r2SCAN gives BaCu(CO3)F2 (Pbcm) a spontaneous magnetization of 0.12 T. In experiments on Ni0.6Co0.4 (alloy, fcc, Fm-3m), the saturation magnetisation is 1.16 T. r2SCAN gives Co2Ni3 (C2/m) a spontaneous magnetization of 1.26 T and a spin polarization P at the Fermi energy of -72 %. r2SCAN predicts that FeCo2Rh9 (P4/mmm) has a spontaneous magnetization of 0.87 T and a spin polarization P at the Fermi energy of -30 %. r2SCAN predicts that Ag3CrO6 (Cmc21) has a spontaneous magnetization of 0.085 T and a spin polarization P at the Fermi energy of -73 %. r²SCAN+rVV10 predicts that La6GaSb2 (P-62m) has a spontaneous magnetization of 0.25 T and a spin polarization P at the Fermi energy of -25 %. r²SCAN+U+rVV10 predicts that Tl3CuBr9 (Cc) has a spontaneous magnetization of 0.027 T. r2SCAN gives Ti2Mn3Si4 (Cmce) a spontaneous magnetization of 0.37 T and a spin polarization P at the Fermi energy of -2 %. r²SCAN+U+rVV10 predicts that Ag3MnCl7 (Cm) has a spontaneous magnetization of 0.13 T and a spin polarization P at the Fermi energy of 72 %.